Computed values

ωB97M-V/SMD//B3LYP-D4 run on second transition state for Si–N bond cleavage in the SiCN cluster model Si(OH)₃-N(CH₃)SiH₃ by HF and H₃O⁺ in aqueous solution, 3 further explicit waters, etchant at 1 mol/L, its parts already together, associative path; at this point: Si-N breaks finished: Wiberg bond index of the Si–N bond to the leaving group = 0.10, IAO atomic charge at the Si centre = 1.98 e, charge of the departing N atom in the intrinsic atomic orbital basis = -0.83 e
ωB97M-V/SMD//B3LYP-D4 run on second transition state for cleavage of the Si-N bond in the silicon nitride cluster model Si(NHSiH₃)(NH₂)₂-NHSiH₃ by aqueous H₂PO₄⁻, 3 further explicit waters, etchant at 1 mol/L, associative path; at this point: H transfer finished: Wiberg bond index of the Si–N bond to the leaving group = 0.78, IAO atomic charge at the Si centre = 1.71 e, charge of the departing N atom in the intrinsic atomic orbital basis = -1.17 e
ωB97M-V/SMD//B3LYP-D4 run on third intermediate in the aqueous cleavage of the Si-N bond of Si(NH2)F2-NHSiH3 (a cluster model of silicon nitride) by HO2⁻ (keeping its O-O bond), 3 further explicit waters, etchant at 1 mol/L, associative path; at this point: adduct finished: Wiberg bond index of the Si–N bond to the leaving group = 0.61, IAO atomic charge at the Si centre = 1.83 e, charge of the departing N atom in the intrinsic atomic orbital basis = -1.16 e
ωB97M-V/SMD//B3LYP-D4 run on the first intermediate in the aqueous cleavage of the Si-N bond of SiF3-NHSiF3 (a cluster model of silicon nitride) by water, 3 further explicit waters, in pure water, associative path; at this point: adduct finished: Wiberg bond index of the Si–N bond to the leaving group = 0.71, IAO atomic charge at the Si centre = 2.01 e, charge of the departing N atom in the intrinsic atomic orbital basis = -1.23 e, Wiberg bond index of the newly formed Si–O bond = 0.57
ωB97M-V/SMD//B3LYP-D4 run on TS3 of the aqueous Si(OH)₃-NHSi(NH₂)₃ + OH⁻ reaction (Si–N cleavage, cluster model of SiN_x), 3 further explicit waters, etchant at 1 mol/L, associative path; at this point: Si-N breaks and H transfer finished: Wiberg bond index of the Si–N bond to the leaving group = 0.21, IAO atomic charge at the Si centre = 1.88 e, charge of the departing N atom in the intrinsic atomic orbital basis = -0.98 e
ωB97M-V/SMD//B3LYP-D4 run on the third intermediate in the aqueous cleavage of the Si-N bond of SiF3-N(SiH3)2 (a cluster model of silicon nitride) by water, 6 further explicit waters, in pure water, associative path; at this point: adduct finished: Wiberg bond index of the Si–N bond to the leaving group = 0.43, IAO atomic charge at the Si centre = 1.99 e, charge of the departing N atom in the intrinsic atomic orbital basis = -1.11 e, Wiberg bond index of the newly formed Si–O bond = 0.77
ωB97M-V/SMD//B3LYP-D4 run on second intermediate in the aqueous cleavage of the Si-N bond of Si(NHSiH3)2(NH2)-NHSiH3 (a cluster model of silicon nitride) by OH⁻ with N(CH3)4⁺, 3 further explicit waters, etchant at 1 mol/L, its parts already together, associative path; at this point: adduct finished: Wiberg bond index of the Si–N bond to the leaving group = 0.34, IAO atomic charge at the Si centre = 1.70 e, charge of the departing N atom in the intrinsic atomic orbital basis = -0.96 e, Wiberg bond index of the newly formed Si–O bond = 0.57
ωB97M-V/SMD//B3LYP-D4 run on the fourth intermediate in the aqueous cleavage of the Si-N bond of SiF3-NHSiH3 (a cluster model of silicon nitride) by F⁻, 6 further explicit waters, etchant at 1 mol/L, associative path; at this point: adduct finished: Wiberg bond index of the Si–N bond to the leaving group = 0.40, IAO atomic charge at the Si centre = 1.96 e, charge of the departing N atom in the intrinsic atomic orbital basis = -0.93 e, Wiberg bond index of the newly formed Si–O bond = 0.57